First-principles data

Task: estimate the r2SCAN meta-GGA result for Rb4PoO4 [P-1].
Answer: nearest-neighbour bond length d(Po–O) 2.02 Å and nearest-neighbour bond length d(Rb–O) 2.79 Å